Relaxed structures from a DFT study of these cases:
- N on O's site with added H near the interface of amorphous Al2O3 on amorphous InGaZn4O7
- N on O's site near the interface of amorphous Al2O3 on amorphous InGaZn4O7

They can include metastable forms and reference structures, such as a clean host or a free molecule. Learned potentials proposed many of the starting structures, and made any amorphous part.

A periodic cell (Al52Ga11HIn11NO154Zn44, charge +6), relaxed in HSE06:
274
Lattice="11 0 0 0 11 0 0 0 25.5228" pbc="T T T"
O 5.609 4.021 0.008
O 8.46 7.631 0.226
Al 10.666 4.64 0.309
Zn 5.061 8.531 0.28
Ga 6.678 0.48 0.374
In 7.331 5.693 0.383
Zn 2.218 7.051 0.488
O 7.03 9.718 0.609
O 3.251 8.88 0.746
Zn 8.651 2.389 1.233
O 5.989 7.107 1.347
O 3.08 5.563 1.402
O 3.982 1.887 1.54
O 10.389 1.569 1.696
O 7.758 4.039 1.886
O 6.785 1.379 2.033
In 5.67 3.19 1.967
O 10.769 4.559 2.135
In 7.698 8.372 2.093
O 1.256 7.538 2.262
Zn 4.56 6.313 2.431
Zn 10.611 10.83 2.483
Zn 1.483 5.602 2.583
Zn 2.758 9.001 2.639
Ga 2.923 0.97 2.738
O 9.518 9.264 2.943
O 1.543 10.676 2.853
Zn 0.305 2.747 3.034
Zn 5.915 0.216 3.26
O 8.005 6.668 3.337
O 4.961 4.586 3.364
Zn 10.853 7.912 3.445
O 4.081 10.623 3.364
In 8.946 4.719 3.504
O 2.123 2.39 3.658
O 4.009 7.735 3.682
O 6.987 9.603 3.723
O 4.931 1.9 4.523
O 2.063 5.4 4.49
O 10.287 0.187 4.619
Zn 5.458 8.611 4.586
Ga 8.668 10.177 4.573
O 10.273 3.367 4.653
In 3.436 3.677 4.673
Zn 1.129 10.476 4.817
Zn 5.988 5.36 4.942
O 10.004 6.372 4.927
O 1.099 8.485 4.912
O 7.541 4.166 5.004
Ga 8.23 7.177 5.103
Zn 2.724 7.254 5.059
Zn 4.152 0.246 5.282
O 7.771 0.609 5.518
In 6.55 2.494 5.639
In 0.396 4.859 5.657
O 6.461 7.129 5.679
Zn 9.704 1.641 5.803
O 8.926 8.75 5.828
O 2.429 0.111 6.129
O 5.13 9.783 6.125
O 4.789 4.33 6.153
In 10.81 8.081 6.471
O 1.718 3.502 6.595
H 8.531 3.635 6.645
O 3.455 7.619 6.87
Zn 6.663 10.733 6.937
Zn 1.633 1.578 7.029
O 8.626 2.811 7.15
O 0.418 6.244 7.324
O 5.899 1.596 7.4
Zn 5.537 8.085 7.365
Zn 2.964 9.57 7.354
O 10.798 1.228 7.524
Zn 4.414 5.463 7.599
N 7.631 5.299 7.828
O 8.634 6.014 7.755
O 0.979 9.099 7.803
Zn 2.075 7.035 8.174
Ga 1.924 3.891 8.417
O 6.617 9.461 8.416
Zn 4.31 1.31 8.572
Zn 10.046 2.607 8.629
Zn 0.142 10.623 8.614
Zn 7.027 2.431 8.736
O 2.579 2.199 8.838
O 7.595 4.564 8.848
O 2.914 5.307 8.786
O 5.418 6.618 8.781
O 3.836 10.432 8.914
Zn 10.35 5.808 8.956
O 0.229 4.022 9.29
O 9.468 10.286 9.626
In 8.022 8.827 9.756
O 2.487 7.774 9.927
O 5.748 1.514 10.008
O 8.587 2.27 10.018
Zn 5.542 10.35 10.116
Zn 4.35 7.326 10.218
O 1.133 0.085 10.26
Zn 6.361 5.751 10.291
O 10.57 7.042 10.357
O 7.69 7.069 10.581
In 2.761 9.79 10.714
Ga 8.59 0.538 10.76
In 2.141 1.801 10.955
Ga 1.179 7.318 11.145
O 4.666 8.937 11.24
O 7.258 10.339 11.18
O 6.554 4.018 11.339
O 3.678 3.247 11.384
Ga 8.33 3.559 11.421
Zn 0.372 4.468 11.378
Ga 5.334 2.509 11.468
Zn 10.77 10.109 11.456
O 9.514 4.882 11.719
O 3.522 0.448 11.789
O 4.991 6.173 11.927
Zn 9.12 6.98 11.858
O 1.208 8.923 12.011
O 9.757 0.599 12.117
O 0.72 2.743 12.118
Zn 3.456 4.975 12.124
O 1.652 5.801 12.104
O 9.447 8.813 12.556
O 8.39 2.594 12.988
Zn 6.453 5.452 13.05
Zn 4.798 7.988 12.982
Zn 7.786 9.69 13.049
O 5.628 1.661 13.145
Ga 10.216 2.062 13.192
Al 4.112 0.554 13.428
O 8.077 6.329 13.642
Zn 0.025 8.696 13.705
O 3.018 7.561 13.824
Zn 9.672 5.306 13.865
O 2.793 4.508 14.081
Al 1.929 6.158 14.067
O 0.144 6.766 14.14
O 6.433 8.421 14.055
Ga 7.059 2.38 14.246
Zn 1.6 2.691 14.169
O 0.28 1.203 14.331
O 3.208 1.681 14.311
Zn 4.348 3.217 14.325
O 4.266 9.994 14.306
O 10.516 3.71 14.359
O 6.187 4.084 14.388
O 7.229 10.78 14.57
O 1.283 9.657 14.838
Al 2.887 8.924 14.944
Al 7.611 7.42 15.037
Al 5.836 9.846 15.258
Al 0.396 0.027 15.561
O 7.826 1.927 15.831
O 9.167 7.833 15.83
O 1.667 5.981 15.867
O 9.728 10.439 15.916
Al 8.153 0.216 16.014
O 4.295 5.728 15.976
Al 0.048 6.812 15.998
Al 10.775 3.814 16.106
O 1.522 3.291 16.192
Al 2.888 4.557 16.165
Al 5.878 4.829 16.15
O 6.767 6.434 16.176
O 4.646 3.288 16.259
O 5.373 0.189 16.542
O 10.055 5.433 16.486
O 3.219 8.395 16.572
O 6.546 8.949 16.632
O 0.887 0.613 17.049
O 7.392 4.206 17.009
Al 9.772 9.022 16.993
O 0.364 8.234 17.054
Al 4.885 1.799 17.192
O 9.864 2.93 17.244
Al 3.596 6.557 17.447
Al 1.644 2.044 17.522
Al 7.976 2.583 17.58
Al 8.599 5.354 17.565
O 7.771 0.055 17.744
Al 6.474 7.49 17.773
Al 1.948 8.677 17.825
O 3.297 1.552 17.921
O 3.022 4.827 17.904
Al 6.132 10.281 17.97
O 6.213 2.363 18.258
O 5.116 6.506 18.388
O 7.842 6.636 18.517
O 2.487 7.251 18.629
O 9.498 9.475 18.669
O 2.235 10.08 18.805
O 1.114 3.007 18.89
O 5.921 8.828 18.985
O 8.822 1.939 19.106
Al 10.233 3.1 19.103
O 9.22 4.612 19.102
Al 3.347 0.37 19.236
O 5.112 0.163 19.285
Al 8.973 0.181 19.258
Al 2.522 4.248 19.465
Al 5.764 3.138 19.763
O 3.952 3.16 20.041
O 6.499 4.728 20.081
O 1.152 5.342 20.062
Al 8.221 5.665 20.14
Al 5.225 5.953 20.064
O 0.748 8.449 20.11
Al 10.026 8.553 20.059
O 10.695 0.273 20.245
Al 2.032 7.012 20.319
Al 1.21 10.179 20.384
O 9.33 7.061 20.456
Al 5.008 8.691 20.511
O 7.764 10.806 20.548
O 3.588 5.629 20.597
Al 6.116 0.374 20.831
O 2.465 0.475 20.773
O 10.555 3.042 20.942
O 3.299 8.389 20.959
O 5.866 7.226 21.12
O 5.849 2.075 21.166
Al 0.6 4.375 21.388
O 5.292 10.017 21.618
Al 10.754 1.434 21.654
O 9.572 9.215 21.67
Al 4.138 2.651 21.793
O 2.221 3.747 21.992
O 8.456 5.566 21.999
O 1.837 6.693 22.118
Al 9.057 7.311 22.184
Al 8.386 10.46 22.227
O 0.976 10.104 22.326
Al 3.299 5.385 22.442
O 9.258 1.086 22.513
Al 2.345 0.339 22.564
O 4.682 4.103 22.714
Al 2.974 8.105 22.73
O 3.924 1.184 22.808
O 6.846 0.315 22.974
O 1.045 1.634 22.97
O 10.863 4.806 22.962
Al 5.972 7.276 22.968
O 7.652 7.961 22.973
O 4.221 6.872 23.108
O 7.604 3.387 23.293
Al 9.035 4.562 23.269
O 10.445 7.52 23.335
Al 10.624 9.382 23.294
Al 5.065 10.58 23.334
Al 7.903 1.668 23.458
O 3.266 9.859 23.47
Al 1.624 3.333 23.73
Al 0.897 6.378 23.654
Al 6.067 4.219 23.759
O 8.953 9.92 23.925
O 2.287 5.132 24.023
O 6.52 5.881 23.986
O 5.786 8.881 24.066
O 1.968 7.87 24.248
Al 7.664 8.869 24.538
O 3.018 2.809 24.7
O 5.075 0.416 25.017
O 0.299 9.583 25.038
Al 2.136 9.584 24.984
O 0.411 3.231 25.112
O 9.073 4.771 25.055
O 8.002 1.508 25.194
Al 3.633 1.371 25.371
Zn 3.58 4.482 25.418
O 2.193 0.345 25.477
Zn 0.545 1.351 25.502
O 0.369 6.197 25.454
Zn 10.373 7.888 25.488

A periodic cell (Al52Ga11HIn11NO154Zn44, charge +5, net moment 1 μB), relaxed in HSE06:
274
Lattice="11 0 0 0 11 0 0 0 25.5228" pbc="T T T"
O 5.589 3.999 0.006
O 8.465 7.644 0.209
Al 10.689 4.638 0.292
Zn 5.117 8.568 0.344
Ga 6.66 0.478 0.405
In 7.362 5.705 0.379
Zn 2.213 7.07 0.483
O 7.002 9.706 0.599
O 3.279 8.887 0.732
Zn 8.637 2.417 1.209
O 3.068 5.589 1.385
O 6.071 7.094 1.465
O 3.971 1.858 1.556
O 10.401 1.655 1.666
O 7.756 4.09 1.839
O 6.779 1.383 2.047
In 5.658 3.178 1.973
O 10.812 4.556 2.111
In 7.754 8.4 2.102
O 1.233 7.568 2.223
Zn 4.523 6.332 2.452
Zn 10.634 10.954 2.501
Zn 1.489 5.644 2.61
Zn 2.764 9.03 2.628
Ga 2.961 0.967 2.822
O 9.492 9.449 2.842
O 1.55 10.69 2.866
Zn 0.362 2.777 3.029
O 4.845 4.545 3.305
O 8.827 6.827 3.284
Zn 10.712 7.966 3.259
Zn 5.932 0.24 3.357
O 4.088 10.59 3.393
In 9.007 4.661 3.467
O 2.138 2.399 3.679
O 3.95 7.743 3.685
O 6.982 9.585 3.69
O 4.904 1.83 4.548
O 2.012 5.408 4.516
Ga 8.669 10.19 4.544
O 10.279 0.246 4.614
O 10.329 3.393 4.644
Zn 5.474 8.543 4.615
O 7.484 4.032 4.718
In 3.412 3.661 4.752
Zn 5.99 5.255 4.766
Zn 1.035 10.386 4.817
O 0.889 8.39 4.858
Zn 2.618 7.307 5.033
Ga 8.303 7.135 5.107
O 6.523 6.99 5.249
Zn 4.138 0.155 5.35
O 7.768 0.614 5.464
In 6.512 2.501 5.68
O 9.751 6.154 5.704
Zn 9.641 1.7 5.776
In 0.416 4.822 5.771
O 8.911 8.765 5.769
O 2.35 0.1 6.087
O 4.922 4.247 6.107
O 5.262 9.777 6.104
In 10.748 7.938 6.538
O 1.857 3.484 6.586
H 8.428 3.724 6.778
O 3.269 7.855 6.812
Zn 6.774 10.738 6.928
Zn 1.581 1.575 7.003
O 8.443 2.796 7.058
O 5.871 1.512 7.4
O 0.685 6.189 7.436
Zn 2.504 9.592 7.401
O 10.732 1.435 7.533
Zn 4.936 5.308 7.684
Zn 5.06 8.601 7.711
O 0.633 9.264 7.765
N 7.881 5.146 8.076
Zn 2.424 6.779 8.16
Ga 2.149 3.814 8.431
Zn 4.331 1.113 8.517
O 6.752 4.473 8.545
Zn 9.957 2.832 8.633
O 6.578 9.709 8.569
Zn 10.945 10.809 8.606
Zn 6.956 2.449 8.735
O 3.3 5.127 8.746
O 5.398 6.906 8.722
O 2.653 2.066 8.806
O 3.793 10.223 8.796
O 8.889 4.777 8.852
Zn 10.575 5.778 8.984
O 0.506 3.961 9.371
O 9.409 10.304 9.701
In 7.938 8.861 9.801
O 2.512 7.682 9.9
O 5.712 1.477 10.037
O 8.556 2.267 10.035
Zn 6.437 5.769 10.1
O 1.125 0.067 10.209
Zn 4.391 7.298 10.316
Zn 5.56 10.452 10.331
O 10.59 7.045 10.373
O 7.648 7.104 10.649
In 2.749 9.754 10.652
Ga 8.578 0.573 10.837
In 2.131 1.78 10.918
Ga 1.204 7.298 11.139
O 4.655 8.967 11.277
O 7.278 10.362 11.32
O 3.664 3.24 11.395
Ga 8.351 3.594 11.384
O 6.569 4.056 11.355
Zn 0.436 4.43 11.388
Zn 10.763 10.076 11.408
Ga 5.343 2.553 11.451
O 3.526 0.42 11.747
O 9.576 4.867 11.76
Zn 9.159 6.965 11.825
O 4.974 6.189 11.94
O 1.238 8.919 11.981
O 9.812 0.591 12.138
Zn 3.471 4.971 12.131
O 1.674 5.801 12.134
O 0.768 2.713 12.167
O 9.486 8.788 12.572
O 8.4 2.589 12.954
Zn 6.481 5.448 12.976
Zn 4.809 7.988 13.01
O 5.629 1.677 13.131
Zn 7.845 9.661 13.106
Ga 10.227 2.065 13.202
Al 4.119 0.545 13.39
O 8.086 6.317 13.637
Zn 0.075 8.694 13.688
Zn 9.698 5.315 13.84
O 3.026 7.568 13.842
O 2.812 4.502 14.103
Al 1.952 6.155 14.081
O 6.444 8.411 14.079
Ga 7.077 2.402 14.221
Zn 1.615 2.678 14.162
O 0.172 6.768 14.162
O 3.215 1.658 14.293
Zn 4.363 3.196 14.297
O 4.282 9.998 14.3
O 0.256 1.236 14.397
O 10.516 3.719 14.365
O 6.197 4.098 14.371
O 7.241 10.769 14.587
O 1.299 9.676 14.834
Al 2.901 8.939 14.946
Al 7.624 7.393 15.027
Al 5.845 9.844 15.264
Al 0.4 0.025 15.579
O 7.832 1.934 15.815
O 9.161 7.821 15.842
O 1.7 5.981 15.887
O 9.733 10.432 15.926
Al 8.165 0.225 16.013
O 4.314 5.729 15.98
Al 0.075 6.8 16.009
Al 10.784 3.806 16.104
Al 5.894 4.83 16.124
O 1.532 3.283 16.196
O 4.641 3.284 16.237
Al 2.919 4.535 16.16
O 6.784 6.432 16.19
O 5.373 0.19 16.545
O 10.078 5.43 16.508
O 3.228 8.408 16.574
O 6.529 8.954 16.652
O 7.402 4.205 16.998
O 0.371 8.238 17.049
Al 9.771 9.012 16.991
O 0.894 0.595 17.075
Al 4.885 1.8 17.177
O 9.872 2.917 17.242
Al 3.594 6.548 17.439
Al 1.645 2.039 17.524
Al 7.981 2.583 17.569
Al 8.6 5.363 17.558
O 7.776 0.064 17.741
Al 6.476 7.496 17.777
Al 1.956 8.678 17.82
O 3.302 1.551 17.918
O 3.046 4.811 17.904
Al 6.136 10.284 17.973
O 6.213 2.365 18.24
O 5.108 6.53 18.395
O 7.841 6.635 18.525
O 2.478 7.242 18.616
O 9.496 9.47 18.668
O 2.249 10.072 18.809
O 1.118 3.002 18.893
O 5.947 8.835 19.003
O 8.82 1.942 19.104
Al 10.233 3.099 19.098
O 9.219 4.61 19.095
Al 3.354 0.37 19.233
O 5.117 0.164 19.292
Al 8.975 0.182 19.252
Al 2.532 4.242 19.465
Al 5.772 3.131 19.749
O 3.962 3.147 20.038
O 1.156 5.34 20.048
O 6.499 4.723 20.066
Al 8.22 5.662 20.135
Al 5.228 5.949 20.058
O 0.751 8.449 20.104
Al 10.028 8.547 20.055
O 10.695 0.275 20.238
Al 2.034 7.008 20.308
Al 1.212 10.181 20.378
O 9.344 7.05 20.457
Al 5.022 8.681 20.512
O 7.771 10.808 20.545
O 3.591 5.617 20.588
Al 6.122 0.367 20.839
O 2.465 0.474 20.765
O 10.552 3.043 20.937
O 3.31 8.377 20.947
O 5.874 7.213 21.122
O 5.871 2.075 21.157
Al 0.601 4.377 21.375
Al 10.757 1.435 21.649
O 5.303 10.003 21.621
O 9.571 9.214 21.661
Al 4.167 2.641 21.784
O 2.222 3.75 21.975
O 8.438 5.563 21.995
O 1.843 6.689 22.106
Al 9.058 7.304 22.181
Al 8.393 10.463 22.221
O 0.977 10.107 22.314
Al 3.304 5.375 22.433
O 9.261 1.092 22.514
Al 2.351 0.337 22.557
O 4.691 4.097 22.707
Al 2.985 8.095 22.72
O 3.939 1.174 22.784
O 1.057 1.636 22.948
O 10.857 4.824 22.935
O 6.846 0.312 22.963
Al 5.973 7.268 22.974
O 7.653 7.954 22.97
O 4.226 6.857 23.094
O 7.603 3.384 23.301
Al 9.039 4.557 23.256
O 10.45 7.52 23.32
Al 10.629 9.378 23.285
Al 5.065 10.57 23.335
Al 7.899 1.663 23.463
O 3.272 9.851 23.45
Al 0.901 6.374 23.64
Al 1.648 3.322 23.713
Al 6.061 4.211 23.777
O 8.954 9.92 23.916
O 2.292 5.12 24.009
O 6.512 5.878 24.006
O 5.782 8.861 24.074
O 1.98 7.864 24.233
Al 7.662 8.871 24.529
O 3.031 2.795 24.696
O 5.071 0.411 25.014
O 9.093 4.768 25.037
O 0.308 9.569 25.016
Al 2.147 9.576 24.968
O 0.423 3.236 25.073
O 7.986 1.493 25.198
O 2.184 0.339 25.431
Al 3.627 1.359 25.396
Zn 3.57 4.477 25.428
O 0.373 6.198 25.429
Zn 0.56 1.369 25.502
Zn 10.381 7.887 25.479
